According to r2SCAN with HSE06 band edges, a V_Li center in AlLi₃N₂ (Ia3̄) (remark: further charges may be stable) has a number of unpaired electrons per defect of charge 0 of 1 and a number of unpaired electrons per defect of charge -1 of 0.00.
At the r2SCAN with HSE06 band edges level, an Oᵢ center in Li₂GeO₃ (Cmc2₁) shows a number of unpaired electrons per defect of charge +2 of 0.00, a number of unpaired electrons per defect of charge +1 of 1, a number of unpaired electrons per defect of charge 0 of 0.00, a number of unpaired electrons per defect of charge -1 of 1 and a number of unpaired electrons per defect of charge -2 of 0.00.